Calculated properties

formula & space group & method & volume [Å³/atom] \\
\hline
CrKCs2Cl6 & Fm-3m & r²SCAN+U+rVV10 & 29.5 \\
Nb6TaSb & Amm2 & DFT (r2SCAN) & 18.3 \\
Ir2Si3 & P63/mmc & DFT (r2SCAN) & 15.2 \\
Cr3AlFeMgO8 & P1 & r²SCAN+U & 10.2 \\
YGdO3 & Pnma & DFT (r2SCAN) & 14.4 \\
La2NiPt4Ga3 & P-4m2 & DFT (r2SCAN) & 18.9 \\
ordered PdGa0.75Al0.25 & R3 & DFT (r2SCAN) & 14.6 \\
Au3Ba6F & Cmc21 & DFT (r2SCAN) & 39.7 \\